We ran GGA-PBEsol on the neutral phosphorus vacancy (next to 3 Al and 1 In) in In$_{2}$AlP$_{3}$ [P3m1] (24-atom cell) (remark: doubtful: the moment doesn't fit the electron count, so bands are partly filled on this k-mesh) and found that its net spin moment of the cell is 0.778 μB and its largest spin moment on one atom is 0.126 μB.

When a nitrogen-on-carbon substitution in LiC [Immm] (1 in 16) is calculated with PW91 (remark: doubtful: the moment doesn't fit the electron count, so bands are partly filled on this k-mesh), the net spin moment of the cell is 0.775 μB and the largest spin moment on one atom is 0.169 μB.

We ran GGA-PBEsol on the neutral boron vacancy (site 2 of 2) in Al$_{2}$B$_{3}$N$_{5}$ [C2] (30-atom cell) and found that its net spin moment of the cell is 3 μB and its largest spin moment on one atom is 0.232 μB.

We ran PBEsol+U on a bismuth-on-titanium substitution (site 2 of 2) in BST50 [R3m] (12.5% Bi) (remark: doubtful) and found that its net spin moment of the cell is 0.407 μB and its largest spin moment on one atom is 0.077 μB.